{"formula": "UMoO5", "sg": "Pcca, no. 54", "case": "calculated at 600 K", "xc": "r²SCAN+U", "frequency at 50% cumulative lattice thermal conductivity for 100 nm grains [1/cm]": 86, "frequency at 90% cumulative lattice thermal conductivity for 100 nm grains [1/cm]": 485}